Computed values

| crystal | symmetry | functional | magnitude of the Ni quadrupole coupling constant [MHz] | highest Ni NQR frequency [MHz] | electric field gradient V_zz at Sb [×10²¹ V/m²] | EFG asymmetry parameter η at the Sb site | magnitude of the Sb quadrupole coupling constant [MHz] | highest Sb NQR frequency [MHz] |
|---|---|---|---|---|---|---|---|---|
| CuNiSbSe3 | P2_12_12_1, orthorhombic | r2SCAN meta-GGA | 33.2 | 16.7 | -17.5 | 0.52 | 229 | 65.7 |